Within HSE06 ΔSCF on r2SCAN+rVV10 geometries, a C atom (in a molecule with no bond to the surface; bonded to 3 H and O; one of 3 alike) of intact adsorbed Si(nPr)(OMe)3 on a-SiO2 (4.1 OH/nm²) (0.69 nm⁻² coverage) (remark: not checked against measurements; one small patch, and a learned potential made the glass; the surface is metastable, as it has a lower form) is found to have a core-level C 1s binding-energy shift (relative to C bonded to 3 H and O in gaseous Si(nPr)(OMe)3) of -0.16 eV.
Within HSE06 ΔSCF on r2SCAN+rVV10 geometries, a C atom (in C4H12NSi; bonded to 3 H and Si; one of 2 alike) of the adsorbed product of the step N-H* + SiMe2(NMe2)2 → N-SiMe2(NMe2)* + HNMe2 on β-Si3N4 (0001) facet functionalized with NH2 at 6.0/nm² and NH at 6.0/nm² (0.67 nm⁻² coverage) (remark: not checked against measurements; the product may have lower forms) is found to have a core-level C 1s binding-energy shift (relative to C bonded to 3 H and Si in gaseous SiMe2(NMe2)2) of -1.27 eV.
Within PBEsol ΔSCF on r2SCAN+rVV10 geometries, a C atom (bonded to 2 F and 2 C; one of 4 alike) of intact adsorbed octafluorocyclobutane on clean α-Al2O3(0001) surface (0.73 nm⁻² coverage) (remark: not checked against measurements; less sure, as electrons probably drifted into a level that the hole pulls down) is found to have a core-level C 1s binding-energy shift (relative to C bonded to 2 F and 2 C in gaseous C4F8) of -0.15 eV.
A C atom (in C5H13AlO; bonded to 3 H and C; one of 2 alike) of reacted AlMe2(OiPr) (turned into C5H13AlFO (with F from the slab, on Si)) on Si(100)-(2×1) with the dangling bond of every dimer atom saturated by one F (0.85 nm⁻² coverage) was studied in r2SCAN ΔSCF on r2SCAN+rVV10 geometries (remark: not checked against measurements; other products may be lower), where its core-level C 1s binding-energy shift (relative to C bonded to 3 H and C in gaseous AlMe2(OiPr)) equals 0.50 eV, its initial-state part of the C 1s shift (relative to C bonded to 3 H and C in gaseous AlMe2(OiPr)) equals 1.83 eV and its final-state (screening) part of the C 1s shift (relative to C bonded to 3 H and C in gaseous AlMe2(OiPr)) equals -1.33 eV.